Calculated properties

We ran r²SCAN+rVV10 with HSE06 band edges on a film of Cu<sub>3</sub>VSe<sub>4</sub>(110) on LiO(11-20) and found that its barrier height for holes going from Cu<sub>3</sub>VSe<sub>4</sub> to LiO is 1.66 eV and its barrier height for electrons going from LiO to Cu<sub>3</sub>VSe<sub>4</sub> is -1.01 eV.

When a film of TmMg(110) on cubic ZnS(110) is calculated with r²SCAN+rVV10 with HSE06 band edges (remark: this method failed a lab check: a barrier's change between two metals on one substrate; 4f levels left out), the φ<sub>Bn</sub> is 0.778 eV and the φ<sub>Bp</sub> is 2.63 eV.

When TlInGa<sub>2</sub>Se<sub>4</sub> [I422, No. 97] is calculated with an estimate of the branch point (r²SCAN), the branch-point energy relative to the valence band maximum is 0.42 eV.

When Au3Ca on amorphous ZrO2 is calculated with r²SCAN with HSE06 band edges (remark: a learned potential made the glass; doubtful), the φ<sub>Bp</sub> is 4.08 eV.

We ran r²SCAN+rVV10 with HSE06 band edges on a film of CaMg<sub>2</sub>Sb<sub>2</sub>(0001) on Si(100) and found that its barrier height for holes going from CaMg<sub>2</sub>Sb<sub>2</sub> to Si is 0.256 eV and its barrier height for electrons going from Si to CaMg<sub>2</sub>Sb<sub>2</sub> is 0.314 eV.

When P63/mmc CuS(0001) on R-3m Bi2Te2Se(0001) is calculated with r²SCAN+rVV10, the shortest interatomic distance across the interface is 2.71 Å and the interface dipole potential step ΔV is -0.428 eV.

When BaTe(100) with a Nb(100) overlayer is calculated with r²SCAN+rVV10, the shortest interatomic distance across the interface is 2.93 Å and the interface dipole potential step ΔV is 0.953 eV.

When I4/mcm W5Si3(110) on Pmmn Cu3Al(100) is calculated with r²SCAN+rVV10, the work of interfacial separation is 3.71 J m-2, the shortest interatomic distance across the interface is 2.39 Å and the contact potential difference Φ(W<sub>5</sub>Si<sub>3</sub>) − Φ(Cu<sub>3</sub>Al) is -0.267 eV.

When cubic ZrO<sub>2</sub>(111) with a TaSi<sub>2</sub>(0001) overlayer is calculated with r²SCAN+rVV10 (remark: this method failed a lab check: work of separation), the work of interfacial separation is 1.51 J m-2.

We ran r²SCAN+rVV10 with HSE06 band edges on monolayer Mo<sub>x</sub>W<sub>1−x</sub>Te<sub>2</sub> (x = 0.75) stacked on monolayer PtS<sub>2</sub> (remark: this method failed a lab check: barrier for holes) and found that its barrier height for holes going from PtS<sub>2</sub> to Mo<sub>0.75</sub>W<sub>0.25</sub>Te<sub>2</sub> is -1.79 eV.

We ran r²SCAN+rVV10 with HSE06 band edges on a film of ZnSnP<sub>2</sub>(110) on KCl(110) and found that its barrier height for holes going from ZnSnP<sub>2</sub> to KCl is 2.94 eV and its barrier height for electrons going from KCl to ZnSnP<sub>2</sub> is -1.93 eV.

We ran HSE06 + SOC on Zn<sub>x</sub>Cd<sub>1−x</sub>Se (x = 0.9375)/Zn<sub>x</sub>Cd<sub>1−x</sub>S (x = 0.375), strained to GaAs (110) and found that its barrier height for electrons going from Zn<sub>0.9375</sub>Cd<sub>0.0625</sub>Se to Zn<sub>0.375</sub>Cd<sub>0.625</sub>S is -0.393 eV, its barrier height for holes going from Zn<sub>0.9375</sub>Cd<sub>0.0625</sub>Se to Zn<sub>0.375</sub>Cd<sub>0.625</sub>S is 0.601 eV, its computed band gap E<sub>g</sub> of Zn<sub>0.9375</sub>Cd<sub>0.0625</sub>Se is 2.23 eV and its computed band gap E<sub>g</sub> of Zn<sub>0.375</sub>Cd<sub>0.625</sub>S is 2.44 eV.

When P21/c Ca3WO6(10-1) on P-43m Cu3TaTe4(110) is calculated with r²SCAN+rVV10 with HSE06 band edges, the barrier height for holes going from Ca<sub>3</sub>WO<sub>6</sub> to Cu<sub>3</sub>TaTe<sub>4</sub> is -2.24 eV and the barrier height for electrons going from Cu<sub>3</sub>TaTe<sub>4</sub> to Ca<sub>3</sub>WO<sub>6</sub> is 0.742 eV.

We ran r²SCAN+rVV10 with HSE06 band edges on a film of RhSi(110) on AlInAs<sub>2</sub>(112) [zincblende (110)] (remark: this method failed a lab check: a barrier's change between two metals on one substrate) and found that its φ<sub>Bn</sub> is 0.659 eV and its φ<sub>Bp</sub> is 0.739 eV.

When the 1L BiOCl/Pd(111) interface is calculated with r²SCAN+rVV10, the unrelaxed work of separation W<sub>sep</sub> is 0.600 J m-2, the interface distance d is 2.50 Å, the contact work function is 5.34 eV and the E<sub>vac</sub>(with sheet) − E<sub>vac</sub>(without sheet) is -0.618 eV.

When Pm-3m RbCaF3(100) on P212121 BaGeO3(001) is calculated with r²SCAN+rVV10, the work of interfacial separation is 0.981 J m-2, the shortest interatomic distance across the interface is 2.25 Å and the interface dipole potential step ΔV is 0.128 eV.

When monolayer LaOI stacked on monolayer HfS<sub>3</sub> is calculated with r²SCAN+rVV10 with HSE06 band edges (remark: this method failed a lab check: barrier for holes), the barrier height for holes going from HfS<sub>3</sub> to LaOI is 0.428 eV.

When Fm-3m CeO2(111) on Fd-3m Ge(111) is calculated with r²SCAN+rVV10 with HSE06 band edges, the barrier height for holes going from CeO<sub>2</sub> to Ge is -2.06 eV and the barrier height for electrons going from Ge to CeO<sub>2</sub> is 0.750 eV.

When BaCu<sub>2</sub>O<sub>2</sub>(112) with a LaCuO<sub>2</sub>(11-20) overlayer is calculated with r²SCAN+rVV10, the work of interfacial separation is 1.24 J m-2, the shortest interatomic distance across the interface is 1.88 Å and the interface dipole potential step ΔV is -1.44 eV.

When GaAs<sub>1−x</sub>P<sub>x</sub> (x = 0.125)/In<sub>0.1875</sub>Al<sub>0.8125</sub>As<sub>0.3125</sub>P<sub>0.6875</sub>, strained to GaAs<sub>0.3125</sub>P<sub>0.6875</sub> (001) is calculated with HSE06 + SOC, the barrier height for electrons going from GaAs<sub>0.875</sub>P<sub>0.125</sub> to In<sub>0.1875</sub>Al<sub>0.8125</sub>As<sub>0.3125</sub>P<sub>0.6875</sub> is -0.389 eV, the barrier height for holes going from GaAs<sub>0.875</sub>P<sub>0.125</sub> to In<sub>0.1875</sub>Al<sub>0.8125</sub>As<sub>0.3125</sub>P<sub>0.6875</sub> is 0.762 eV, the computed band gap E<sub>g</sub> of GaAs<sub>0.875</sub>P<sub>0.125</sub> is 1.57 eV and the computed band gap E<sub>g</sub> of In<sub>0.1875</sub>Al<sub>0.8125</sub>As<sub>0.3125</sub>P<sub>0.6875</sub> is 1.94 eV.

We ran r²SCAN+rVV10 with HSE06 band edges on a film of NbC(100) on BeAl<sub>2</sub>O<sub>4</sub>(100), coincidence cell 2 (remark: this method failed a lab check: a barrier's change between two metals on one substrate) and found that its φ<sub>Bn</sub> is 4.97 eV and its φ<sub>Bp</sub> is 3.43 eV.

We ran r²SCAN+rVV10 on Cu<sub>2</sub>CdSiTe<sub>4</sub>(001) with a PbS(100) overlayer and found that its work of interfacial separation is 0.546 J m-2, its shortest interatomic distance across the interface is 2.26 Å and its interface dipole potential step ΔV is -0.657 eV.

We ran r²SCAN+rVV10 on BaHfN<sub>2</sub>(001) with an Au(100) overlayer and found that its shortest interatomic distance across the interface is 3.61 Å and its interface dipole potential step ΔV is 3.06 eV.

We ran r²SCAN+rVV10 with HSE06 band edges on a film of LaLuO<sub>3</sub>(100) on tetragonal BaTiO<sub>3</sub>(110) and found that its barrier height for holes going from LaLuO<sub>3</sub> to BaTiO<sub>3</sub> is -0.278 eV and its barrier height for electrons going from BaTiO<sub>3</sub> to LaLuO<sub>3</sub> is 2.99 eV.